HfO2 [Pca21, No. 29], tungsten at the hafnium position, charge -3, spin 1/2, about C1 symmetry, nucleus: Hf with 8 O at 2.03 to 2.86 Å, 3.7 Å from the atom with the most spin by DD-PBE0 on HSE06 geometries (remark: the electron may be partly the host's own) → net spin on the atom (in its Voronoi cell) 0.005 electrons